1. Nb3Te4S2 [No. 12]: r2SCAN+rVV10 E_exf (no vdW term) 6.1 meV Å⁻²
2. CuMnO2 [C2/m]: r2SCANh theoretical minimum direct band gap 2.11 eV, ρ_calc 5.46 g/cc, ΔE vs. competing phases -31 meV atom⁻¹ [expt.: density 5.3 g/cm³ (crednerite)]
3. indium monosulfide [No. 58]: an optimally tuned hybrid (PBE-based) tuned percentage of short-range HF exchange 24.1 %, Wannier function spread (tuning orbital) 2.66 Å²
4. wurtzite GaN [P63mc], interstitial O: r2SCAN, against HSE06's band edges donor CTL below the CB minimum 2.04 eV, acceptor ionisation energy (EA − EV) 2.68 eV, deepest defect level measured from the nearest band edge 1.16 eV
5. Ba2IrO3 [Immm]: r²SCAN elongation of the Wulff polyhedron 1.01, equilibrium crystal shape (ECS) flatness 1.382, area fraction of the dominant facet family in the Wulff shape 63 %, Wulff-averaged surface energy 0.70 J/m2, 5 nm particle formation energy -2.017 eV atom⁻¹, sphericity of the Wulff shape 0.88
6. Zr3Fe4Si4 [Immm], (015) surface: r2SCAN+rVV10 surface formation energy 2.33 J/m2
7. Cd3ZnTe4 [No. 121], Cu-on-Zn substitution: the study of a defect (r2SCAN+rVV10, against HSE06's band edges) formation energy of the defect with the Fermi level at mid-gap, under growth conditions that favour it 0.16 eV, defect formation energy at mid-gap on the lowest-energy site under the most favorable growth conditions 0.16 eV
8. Pb2CdI6 [No. 162]: r2SCAN+rVV10 magnetization M 0.00 μB per atom
9. VNi5Cu2 [No. 139]: r²SCAN ρ_calc 9.01 g/cc, ΔE vs. competing phases 21 meV atom⁻¹, cohesive energy 4.54 eV atom⁻¹, N(EF) 0.53 per eV per atom
10. Cu3Se2 [P-421m]: r2SCAN+rVV10 (remark: with most of the surface rearranged) elongation of the Wulff polyhedron 1, equilibrium crystal shape (ECS) flatness 1.095, area fraction of the dominant facet family in the Wulff shape 49 %, Wulff-averaged surface energy 0.63 J/m2, 5 nm particle formation energy -0.098 eV atom⁻¹, sphericity of the Wulff shape 0.96
11. Bi2(SeO3)2(SeO4) [No. 15], Ge-on-Bi substitution: the study of a defect (r2SCAN, against HSE06's band edges) formation energy of the defect with the Fermi level at mid-gap, under growth conditions that favour it 2.59 eV
12. Ba8Sr8Ti15SiO48 [No. 107], (110) facet: r²SCAN surface formation energy 1.17 J/m2